Computed values

crystal & space group & case & functional & remark & Marcus barrier for hole capture in charge state 0 [eV] \\
\hline
ordered Hf$_{0.5}$Zr$_{0.5}$O$_2$ & Pc & H$_{i}$-W$_{Hf}$ pair, total magnetic moment 2 μB for q = +1 and 1 μB for q = 0, metastable configuration at q = +1 & r2SCAN & a lower electronic state was found; one vibration describes it poorly; the host also self-traps holes; from an extrapolated curve; such barriers missed their lab check, and real ones can be far lower & 0.00 \\